* Ruddlesden-Popper Sr<sub>2</sub>TiO<sub>4</sub> in No. 139: r2SCAN meta-GGA (remark: no self-trapped carrier was found) self-trapping energy of the electron polaron 0.00 eV
* tetragonal tantalum niobium oxide (TaNbO<sub>4</sub>) in No. 80: r2SCAN meta-GGA (remark: no self-trapped carrier was found) self-trapping energy of the electron polaron 0.00 eV
* tetragonal Cd<sub>3</sub>SiO<sub>5</sub> in No. 129: r2SCAN+rVV10 (remark: no self-trapped carrier was found) self-trapping energy of the electron polaron 0.00 eV
* cubic double perovskite Ba<sub>2</sub>MgWO<sub>6</sub>: r2SCAN meta-GGA self-trapping energy of the electron polaron 0.35 eV, depth of the electron polaron state below the conduction band minimum 1.25 eV